Calculated properties

Compound	System	Theory	Remark	Result
clean (110) facet of Mo	tricarbonyl(cycloheptatriene)molybdenum adsorbed on a full inhibitor layer of aniline (bound by aniline → C6H6N* + ½ H2; 2.6 per nm²), in-plane cell area 1.54 nm²	transition-state theory on rev-vdW-DF2//r2SCAN+rVV10	not checked against measurements; its electronic state is in doubt; with estimated vibrations	log10(k_des/s⁻¹) for molecular desorption at 150 °C 11.9
a free-standing (001) film of 7 cation layers cut from monoclinic (P21/c) Hf0.5Zr0.5O2	Hf and Zr in alternate planes, bare	r2SCAN+rVV10	not checked against measurements	cation Bader charge averaged over cation layer 1 (layer 1 at the face with the higher vacuum level) 2.60 e; cation Bader charge averaged over cation layer 2 (layer 1 at the face with the higher vacuum level) 2.66 e; cation Bader charge averaged over cation layer 3 (layer 1 at the face with the higher vacuum level) 2.66 e; cation Bader charge averaged over cation layer 4 (layer 1 at the face with the higher vacuum level) 2.66 e; cation Bader charge averaged over cation layer 5 (layer 1 at the face with the higher vacuum level) 2.66 e; cation Bader charge averaged over cation layer 6 (layer 1 at the face with the higher vacuum level) 2.66 e